DFT results

GGA-PBE gives the point defect Ga_Sn in SnSi2Ge3 in P3m1 (on 1 of 4 sublattice sites) (remark: doubtful: it includes the strain energy of another functional's geometry) a substitution energy E_sub of -0.5 eV.
GGA-PBE gives the (100) surface of In2O3 in C2/m (17.4 Å film) (remark: doubtful: it includes the strain energy of another functional's geometry) an E_surf of 0.7 J m⁻².